Calculated properties

SrAg₆Zn₆ (C2/m, no. 12) was studied in PBEsol, where its density of states within about 0.4 eV of the Fermi level equals 0.325 states/eV per atom.
A neutral Pd-site vacancy (site 3 of 4) in ZrPd₉Sb₂ (P4/mmm, no. 123) (24-atom cell) was studied in LAK, where its density of states within about 0.4 eV of the Fermi level equals 0.469 states/eV per atom.